Ge1 In2 S1 (space group I-42d) was studied in r2SCAN+rVV10, where its calculated minimum vertical gap between the valence and conduction bands equals 0.40 eV.
a Na1 O3 Pb1 Rb1(1 0 -1) slab (space group C2/c) was studied in r2SCAN, where its γ<sub>surf</sub> equals 0.53 J/m^2.
Within r2SCAN, parascandolaite (KMgF<sub>3</sub>) is found to have a D<sub>calc</sub> of 3.17 g/cm3 and a cohesive energy of 4.62 eV atom⁻¹. In the lab, KMgF3 (Pm-3m) shows a density of 3.15 g/cm³ (perovskite).
Ag1 Al1 Se4 Zn2 (space group I-42m) was studied in r2SCAN, where its formation enthalpy equals -0.79 eV atom⁻¹.